Formula & Case & Method & Remark & Result \\
\hline
gas-phase reaction RuCp2 + Si(OH)3(Si(OH)3) → Ru(Si(OH)3)Cp + Si(OH)3(cyclo[CHCHCHCHCH]) & second reactant: a molecular model of an oxygen vacancy, which is an Si-Si bond; surface modeled: silica & r2SCAN-D4//ωB97X-D3(BJ) & not checked against measurements & transition-state enthalpy at 298 K (relative to the separated reactants, singlet path, step 2 of 2) 116.8 kJ/mol \\
hydroxylated rutile SnO2(110) with 4.7 terminal OH and 4.7 μ-OH per nm² & reaction O-H* + GaEt3 → O-GaEt2* + C2H6 (first ligand exchange), periodic surface cell, 1.29 nm² & rev-vdW-DF2//r2SCAN+rVV10 & r2SCAN+rVV10 missed its lab check on barriers; other bonds change too; sensitive to the slab's thickness & activation barrier (from the adsorbed state) 0.50 eV; transition-state energy (relative to the separated reactants) -0.34 eV; reverse barrier (from the adsorbed products) 1.80 eV; overall barrier (largest rise from any state to a later one, desorption included) 0.50 eV \\